Computed values

Ir(CH2CHCH2)3 adsorbed on Ir(111) precovered with 5.0 O per nm², 1.61 nm² cell | rev-vdW-DF2 | Bader charge on the adsorbate (net) 0.30 e | work function change upon adsorption, ΔΦ -1.68 eV | highest harmonic wavenumber of the adsorbate 3108 cm⁻¹